(111) twin boundary in MnP-type NiSi with interstitial oxygen, solute concentration per unit boundary area: 0.88 nm⁻² | r2SCAN (remark: not checked against measurements) | segregation energy from the same sort of site in bulk NiSi (negative if bound) at the most stable site -1.97 eV